1. rhombohedral Sn2ZnCuO6 in R3, pressurized to 8 GPa: DFT-HSE06 net moment 0.10 μB per atom
2. Ta3VSe8 in P3m1: DFT-PBE net moment 0.08 μB per atom
3. orthorhombic HFeO2 in Pmn21, +1.6% (001) biaxial strain: DFT-PBEsol net moment 0.25 μB per atom
4. rhombohedral Cu2Co8TaTi in R3m, -2% axial strain in the [0001] direction: vdW-DF-C09 (remark: doubtful) net moment 0.46 μB per atom
5. monoclinic Co3FeB4 in Cm: DFT-PBEsol net moment 0.08 μB per atom
6. rhombohedral Fe17Sc2C3 in R-3m, under uniaxial strain of +2.4% in the [0001] direction, other dimensions fixed: DFT-PBEsol net moment 1.38 μB per atom
7. hexagonal CuCo in P-6m2, +0.8% (10-10) biaxial strain: WC net moment 0.80 μB per atom
8. orthorhombic Ni5PtFe2 in Pmm2, +1% axial strain in the [001] direction: DFT-PBEsol net moment 1.17 μB per atom
9. LiMnNbO4 in P4322: PBE0 net moment 0.71 μB per atom
10. cubic LuRh2Mn in Fm-3m: RPBE net moment 1.10 μB per atom
11. tetragonal MnCuSb in I-4m2, +2.25% (110) biaxial strain: DFT-PBEsol net moment 0.00 μB per atom
12. tetragonal SnNiZr10As4 in I422: DFT-PBE net moment 0.00 μB per atom
13. orthorhombic AlFeCo2 in Cmmm, Cmmm configuration, 50% heteroatomic pairs: MS2 net moment 1.26 μB per atom [measured: AlFeCo2 (Fm-3m): saturation moment per atom 1.38 μB (at 4.2 or 5 K)]
14. cubic nickel (Ni) in Fm-3m: DFT-PBE net moment 0.66 μB per atom [measured: saturation moment per atom 0.6 μB (bulk)]
15. triclinic VMn3Hg2O8 in P-1: DFT-r2SCAN net moment 1.00 μB per atom
16. orthorhombic VNiNaO4 in Cmcm: DFT-r2SCAN net moment 0.00 μB per atom
17. hexagonal VLaSe2Te2 in P-6m2: PBE+D3(BJ) net moment 0.33 μB per atom
18. orthorhombic AlCoF5 in Immm: DFT-PBEsol net moment 0.43 μB per atom
19. triclinic Cr2Cu3Li8O10 in P1: PBE+U net moment 0.04 μB per atom
20. orthorhombic CeGd3O4 in Amm2, pressurized to 15 GPa: HSEsol net moment 3.24 μB per atom
21. trigonal AlCo3 in P-3m1: DFT-PBEsol (remark: not the ground state) net moment 1.01 μB per atom
22. tetragonal Co2PdFe in P4/mmm: DFT (LDA) net moment 1.56 μB per atom
23. trigonal strontium nickel niobate (Sr3NiNb2O9) in P-3m1: PBE+U net moment 0.13 μB per atom
24. monoclinic Sn2FeMn3O8 in C2/m: DFT-r2SCAN net moment 0.06 μB per atom